First-principles data

| formula | system | functional | remark | ground-state intrinsic atomic orbital (IAO) charge on the nitrogen atom [e] |
|---|---|---|---|---|
| Si4O5N2 on Si(001) | N atom (bonded to 3 Si at 1.72 to 1.77 Å; 3.3 Å from the defect's centre; 4.0 Å into the amorphous Si4O5N2 from the interface) at an N dangling bond (backed by two Si) with S in place of the N (charge 0; 4.0 Å into the amorphous Si4O5N2 from the interface) in a stack | HSE06 hybrid DFT | one small model of the interface | -1.13 |